MgIn2SnO6 (space group P-3m1) was studied in rVV10 (remark: without LO-TO splitting), where its top zone-centre optical mode equals 635 cm^-1.
Within BEEF-vdW, CsLaTe2O8 (space group P-3m1) (remark: without LO-TO splitting) is found to have a top zone-centre optical mode of 828 cm^-1.
Within HSE06, Co1 Fe2 Sn1 (space group F-43m) (remark: doubtful: the run may have ended in a false, metastable or unconverged electronic or spin state; without LO-TO splitting) is found to have a top zone-centre optical mode of 261 cm^-1.
Within rVV10, Bi1 In2 La1 Te6 (space group Cm) (remark: without LO-TO splitting) is found to have a top zone-centre optical mode of 149 cm^-1.
ordered Sb2Se2Te0.5S0.5 (space group P2/m) was studied in r2SCAN+D3(BJ) (remark: without LO-TO splitting), where its top zone-centre optical mode equals 209 cm^-1.
Cr3Si (space group Fm-3m) (+0.8% uniaxial strain along [001]) was studied in SevenNet-0 (machine-learned potential) (remark: without LO-TO splitting), where its top zone-centre optical mode equals 320 cm^-1.
Within PBEsol, Ta3 W2 Zr1 (space group P4/mmm) (under uniaxial strain of +3% in the [001] direction) (remark: without LO-TO splitting) is found to have a top zone-centre optical mode of 183 cm^-1.
Within PBEsol, Sr2MgAu (space group R3m) (remark: without LO-TO splitting) is found to have a top zone-centre optical mode of 261 cm^-1.
ordered Sn0.5Si0.5S2 (space group I-4) was studied in PBEsol (remark: without LO-TO splitting), where its top zone-centre optical mode equals 524 cm^-1.
Within r2SCAN, NaSr2LaS4 (space group P2/m) (remark: without LO-TO splitting) is found to have a top zone-centre optical mode of 276 cm^-1.
ordered Mg0.4Hg0.2Zn0.4S (space group I-4m2) (at 1.5 GPa) was studied in PBEsol (remark: without LO-TO splitting), where its top zone-centre optical mode equals 397 cm^-1.
Hg1 Mg1 Y1 Zn2 (space group I-4m2) was studied in HSEsol (remark: without LO-TO splitting), where its top zone-centre optical mode equals 251 cm^-1.
Within PBEsol, SnB2TiO6 (space group R-3) (+0.8% biaxial strain in the (11-20) plane) (remark: without LO-TO splitting) is found to have a top zone-centre optical mode of 1205 cm^-1.
Al1 Ru6 Si1 (space group P4/mmm) was studied in PET-OMat-S (machine-learned potential) (remark: without LO-TO splitting), where its top zone-centre optical mode equals 294 cm^-1.
Within PBEsol, Si5GeSn4 (space group I-4m2) (at 2 GPa) (remark: without LO-TO splitting) is found to have a top zone-centre optical mode of 371 cm^-1.
Within PBEsol, Au2 Bi1 In1 (space group Pm) (remark: without LO-TO splitting) is found to have a top zone-centre optical mode of 121 cm^-1.
Cu2 Hf1 Se4 Zn1 (space group I-42m) was studied in r2SCAN (remark: without LO-TO splitting), where its top zone-centre optical mode equals 238 cm^-1.
F (space group I4/m) (at 0.5 GPa) was studied in PET-OMat-S+D3(BJ) (machine-learned potential) (remark: without LO-TO splitting), where its top zone-centre optical mode equals 973 cm^-1.
Within PET-MAD-S 1.6 (machine-learned potential), Cu8 F6 S1 (space group R-3) (remark: without LO-TO splitting) is found to have a top zone-centre optical mode of 438 cm^-1.
ordered Sr2Cd0.5Hg0.5As2 (space group Cm) (under biaxial strain of +1% in the (001) plane, other dimensions fixed) was studied in PBEsol (remark: without LO-TO splitting), where its top zone-centre optical mode equals 174 cm^-1.
hexagonal Mg3BN3 (under biaxial strain of +1.5% in the (0001) plane, other dimensions fixed) was studied in PBEsol (remark: without LO-TO splitting), where its top zone-centre optical mode equals 1792 cm^-1.
Rh2 Ru4 Ta1 W1 (space group P4/mmm) was studied in PET-OMat-S (machine-learned potential) (remark: without LO-TO splitting), where its top zone-centre optical mode equals 222 cm^-1.
Within MACE-MPA-0 (machine-learned potential), Ca1 La2 Ni2 (space group Cmmm) (remark: without LO-TO splitting) is found to have a top zone-centre optical mode of 117 cm^-1.
Within PBEsol, Mg5 Ni1 (space group P4/mmm) (remark: without LO-TO splitting) is found to have a top zone-centre optical mode of 287 cm^-1.